First-principles data

crystal & system & method & remark & result \\
\hline
bare α-Al2O3(0001) & C atom (bonded to 3 H and N; one of 4 alike) of intact adsorbed SiMe2(NMe2)2, coverage 0.73 per nm² & r²SCAN+rVV10 & at best metastable, as a reacted form is lower & C-H bond distance 1.09 Å; C-N bond distance 1.49 Å; Δz above the uppermost heavy atom of the adsorbate-free surface 2.6 Å \\
surface-hydroxylated m-HfO₂(-111) (2.3 OH_t and 2.3 OH_br per nm²) & C atom (in C2H7HfO3; bonded to 3 H and O; one of 2 alike) of the adsorbed product of the step O-Hf(OMe)3* + H2O → O-Hf(OH)(OMe)2* + MeOH (earlier: Hf(OMe)4 monomer binds at O-H and loses OMe as MeOH), coverage 0.76 × 10¹⁴ cm⁻² & r²SCAN+rVV10 & the product may have lower forms & C-H bond distance 1.09 Å; C-O bond distance 1.43 Å; Δz above the uppermost heavy atom of the adsorbate-free surface 1.4 Å \\
amorphous SiO2 with 4.1 OH per nm² & C atom (in C8H20HfN2; bonded to 3 H and C; one of 4 alike) of the adsorbed product of the step O-H* + O-Hf(NEt2)3* → (O)2Hf(NEt2)2* + HNEt2 (earlier: Hf(NEt2)4 binds at O-H and loses NEt2 as HNEt2), coverage 0.69 per nm² & r²SCAN+rVV10 & one small patch, and a learned potential made the glass; the surface is metastable, as it has a lower form; the product may have lower forms & C-H bond distance 1.09 Å; d(C–C) 1.52 Å; Δz above the uppermost heavy atom of the adsorbate-free surface -0.6 Å \\
β-Si3N4(0001) with 6.0 NH2 and 6.0 NH per nm² & C atom (in C12H27HfO3; bonded to 3 H and C; one of 9 alike) of the adsorbed product of the step N-H* + Hf(OtBu)4 → N-Hf(OtBu)3* + tBuOH, coverage 0.67 per nm² & r²SCAN+rVV10 & the product may have lower forms & C-H bond distance 1.09 Å; d(C–C) 1.53 Å; Δz above the uppermost heavy atom of the adsorbate-free surface 3.6 Å \\
H-terminated Si(100)-(2×1) (one H per dimer atom) & C atom (in C5H5Ru; bonded to H, 2 C and Ru; one of 5 alike) of the adsorbed product of the step Si-H* + RuCp2 → Si-Ru(C5H5)* + CpH, coverage 0.85 × 10¹⁴ cm⁻² & r²SCAN+rVV10 & the product may have lower forms & C-H bond distance 1.08 Å; min. C-C bond distance 1.43 Å; longest C–C bond length 1.44 Å; C-Ru bond distance 2.15 Å; Δz above the uppermost heavy atom of the adsorbate-free surface 2.1 Å \\
clean TiN(100) surface & C atom (in CHO2; bonded to H and 2 O) of reacted HCOOH (split into CHO2 (on Ti) and H (on N)), coverage 0.86 × 10¹⁴ cm⁻² & r²SCAN+rVV10 & other products may be lower & C-H bond distance 1.10 Å; C-O bond distance 1.26 Å; Δz above the uppermost heavy atom of the adsorbate-free surface 2.6 Å \\
pristine molybdenum (110) substrate & C atom (bonded to H, 2 C and Co; one of 5 alike) of intact adsorbed CoCp(CO)2, coverage 0.89 × 10¹⁴ cm⁻² & r²SCAN+rVV10 & - & C-H bond distance 1.08 Å; d(C–C) 1.43 Å; C-Co bond distance 2.09 Å; Δz above the uppermost heavy atom of the adsorbate-free surface 3.4 Å \\
gaseous vinyltrimethylsilane (SiMe3(vinyl)) & C atom (bonded to H, C and Si), free molecule & r²SCAN+rVV10 & - & C-H bond distance 1.09 Å; d(C–C) 1.33 Å; C-Si bond distance 1.87 Å \\
pristine cobalt (0001) substrate & C atom (in C10H8Co; bonded to H, 2 C and Co; one of 8 alike) of reacted CoCp2 (split into C10H8Co (on Co) and 2 × H (on Co)), coverage 1.19 × 10¹⁴ cm⁻² & r²SCAN+rVV10 & other products may be lower & C-H bond distance 1.08 Å; min. C-C bond distance 1.42 Å; longest C–C bond length 1.45 Å; C-Co bond distance 2.03 Å; Δz above the uppermost heavy atom of the adsorbate-free surface 2.8 Å \\
Ru(0001) slab with an ordered (2×2) overlayer of O adatoms in threefold hcp positions (¼ monolayer) & C atom (in CH3; bonded to 3 H, and to Ru of the surface) of the adsorbed product of the step Pt(MeCp)Me3 → Pt(MeCp)Me2* + Me*, coverage 0.99 × 10¹⁴ cm⁻² & r²SCAN+rVV10 & the product may have lower forms & C-H bond distance 1.09 Å; bond length between adsorbate C and surface Ru 2.13 Å; Δz above the uppermost heavy atom of the adsorbate-free surface 0.9 Å \\
bare W(110) & C atom (bonded to H and 2 C, and to 2 W of the surface; C-C 1.48 to 1.52 Å, C-surface W 2.29 to 2.49 Å) of intact adsorbed RuCp2, coverage 0.88 per nm² & r²SCAN+rVV10 & partly dissociated, with a bond stretched by over 18% & C-H bond distance 1.18 Å; Δz above the uppermost heavy atom of the adsorbate-free surface 1.9 Å \\
clean Si-Co-Si trilayer-terminated CoSi₂(111) & C atom (bonded to H, N and C) of intact adsorbed pyrrole, coverage 0.91 × 10¹⁴ cm⁻² & r²SCAN+rVV10 & - & C-H bond distance 1.08 Å; C-N bond distance 1.33 Å; d(C–C) 1.40 Å; Δz above the uppermost heavy atom of the adsorbate-free surface 3.0 Å \\
pristine iridium (111) substrate & C atom (in C2H5; bonded to 2 H and C, and to Ir of the surface) of reacted ZnEt2 (split into C2H5Zn (on Ir) and C2H5 (on Ir)), coverage 0.98 × 10¹⁴ cm⁻² & r²SCAN+rVV10 & other products may be lower & C-H bond distance 1.09 Å; d(C–C) 1.51 Å; bond length between adsorbate C and surface Ir 2.13 Å; Δz above the uppermost heavy atom of the adsorbate-free surface 2.3 Å \\
gaseous (2,4-dimethylpentadienyl)(ethylcyclopentadienyl)ruthenium (Ru(EtCp)(dmpd)) & C atom (bonded to H, 2 C and Ru; C-C 1.43 Å, C-Ru 2.19 Å; one of 2 alike), free molecule & r²SCAN+rVV10 & - & C-H bond distance 1.08 Å \\
clean RuAl(110) surface & C atom (bonded to H, O and 2 C) of intact adsorbed AlMe2(OiPr), coverage 1.00 × 10¹⁴ cm⁻² & r²SCAN+rVV10 & at best metastable, as a reacted form is lower & C-H bond distance 1.10 Å; C-O bond distance 1.43 Å; min. C-C bond distance 1.51 Å; longest C–C bond length 1.52 Å; Δz above the uppermost heavy atom of the adsorbate-free surface 3.1 Å \\
gaseous tetrakis(ethylmethylamido)hafnium (Hf(NEtMe)4) & C atom (bonded to 2 H, N and C; one of 4 alike), free molecule & r²SCAN+rVV10 & - & C-H bond distance 1.10 Å; C-N bond distance 1.45 Å; d(C–C) 1.52 Å \\
gaseous trichloro(propyl)silane (Si(nPr)Cl3) & C atom (bonded to 2 H and 2 C), free molecule & r²SCAN+rVV10 & - & C-H bond distance 1.09 Å; min. C-C bond distance 1.52 Å; longest C–C bond length 1.53 Å \\
gaseous tetrakis(ethylmethylamido)titanium (Ti(NEtMe)4) & C atom (bonded to 3 H and C; one of 4 alike), free molecule & r²SCAN+rVV10 & - & C-H bond distance 1.09 Å; d(C–C) 1.53 Å \\
pristine rhodium (111) substrate & C atom (bonded to 2 H and C, and to Rh of the surface; one of 2 alike) of intact adsorbed C2H4, coverage 1.01 × 10¹⁴ cm⁻² & r²SCAN+rVV10 & - & C-H bond distance 1.09 Å; d(C–C) 1.41 Å; bond length between adsorbate C and surface Rh 2.14 Å; Δz above the uppermost heavy atom of the adsorbate-free surface 2.3 Å \\
clean (010) face of orthorhombic NiSi (Pnma, shortest axis b) & C atom (bonded to H and 2 C, and to Si of the surface; one of 3 alike) of intact adsorbed aniline, coverage 0.89 × 10¹⁴ cm⁻² & r²SCAN+rVV10 & the thin slab distorts; the surface is metastable, as it has a lower form & C-H bond distance 1.09 Å; min. C-C bond distance 1.44 Å; longest C–C bond length 1.50 Å; bond length between adsorbate C and surface Si 2.02 Å; Δz above the uppermost heavy atom of the adsorbate-free surface 2.0 Å \\
4H-SiC(0001) surface functionalized with one OH at each top-layer Si site & C atom (in C5H9N2, which has no bond to the surface; bonded to H, C and N; one of 2 alike) of reacted 1,3-dimethylimidazol-2-ylidene (turned into C5H9N2 (with H from the slab, with no bond to the surface)), coverage 1.02 × 10¹⁴ cm⁻² & r²SCAN+rVV10 & an idealized termination; other products may be lower & C-H bond distance 1.08 Å; d(C–C) 1.36 Å; C-N bond distance 1.38 Å; Δz above the uppermost heavy atom of the adsorbate-free surface 4.0 Å \\
structurally distorted (100)-oriented cubic TaN with a bare surface & C atom (bonded to H and 2 C, and to Ta of the surface; C-C 1.37 to 1.49 Å, C-surface Ta 2.78 Å; one of 2 alike) of intact adsorbed pyridine, coverage 0.65 × 10¹⁴ cm⁻² & r²SCAN+rVV10 & the thin slab distorts; the surface is metastable, as it has a lower form & C-H bond distance 1.09 Å; Δz above the uppermost heavy atom of the adsorbate-free surface 1.9 Å \\
bare amorphous InGaZnO4 & C atom (bonded to 2 H and C, and to Ga of the surface) of intact adsorbed C2H4, coverage 0.86 per nm² & r²SCAN+rVV10 & one small patch, and a learned potential made the glass; a bond of the surface opens & C-H bond distance 1.09 Å; d(C–C) 1.53 Å; bond length between adsorbate C and surface Ga 1.95 Å; Δz above the uppermost heavy atom of the adsorbate-free surface 0.1 Å \\
cubic diamond (carbon) & pair made of the C self-interstitial and a H interstitial defect, q = +1, point group Cs & r2SCAN & - & bond length r(C–H) in the defect centre 1.010 Å; net integrated spin magnetization 0 μ_B \\
monoclinic gallium sesquioxide & pair made of C at the O position and a H interstitial defect, -1 charge state, 3-fold coordinated O site, Cs symmetry & HSE06 at r²SCAN's lattice & - & bond length r(C–H) in the defect centre 1.082 Å \\